Calculated properties

Compound; Case; Theory; Remark; ΔΔE_ads vs. clean surface (positive = weaker binding) [eV]
SiH3SiH2SiH2/NiSi(111) (Ni/Si termination, Cp precoverage 1.9 nm⁻²); 1.54 nm² cell; optB88-vdW//rev-vdW-DF2; "the same calculation in rev-vdW-DF2 missed its lab check on clean surfaces; the clean surface's cell may differ in width"; -0.24
Cu(hfac)2 adsorbed on Al-terminated θ-CuAl2(001) precovered with 15.9 Al per nm²; 1.83 nm² cell, hfac: hexafluoroacetylacetonate; rev-vdW-DF2; "this method missed its lab check on clean surfaces; it may split as it lands; it binds differently on the clean surface"; 1.54